Simulation summary

We ran harmonic transition-state theory on RPBE//rev-vdW-DF2 on the surface reaction CH3CH(CH3)OH_ads → CH3C(CH3)OH_ads + H_ads on single-crystal Ru(0001) and found that its log10 of the forward rate constant in s⁻¹ (200 °C) is 1.7, its log10 of the forward rate constant in s⁻¹ (300 °C) is 3.6, its log10 of the forward rate constant in s⁻¹ (400 °C) is 4.9, its log10 of the backward rate constant in s⁻¹ (300 °C, per site at unit coverages) is 6.4 and its log10 of the reaction probability per collision from the gas (300 °C) is -13.1. When the CCHCH2CHCCHCH2CO + O → CCHCH2CHCCCH2CO + OH reaction with all species adsorbed on Ir(111) is calculated with harmonic transition-state theory on optB88-vdW//rev-vdW-DF2 (remark: the same calculation in rev-vdW-DF2 missed its lab check on barriers; the barrier may be too low, as DFT didn't follow the whole path), the log10 of the forward rate constant in s⁻¹ (200 °C, per site at unit coverages) is 0.7, the log10 of the forward rate constant in s⁻¹ (300 °C, per site at unit coverages) is 3.0, the log10 of the forward rate constant in s⁻¹ (400 °C, per site at unit coverages) is 4.6 and the log10 of the backward rate constant in s⁻¹ (300 °C, per site at unit coverages) is 3.9.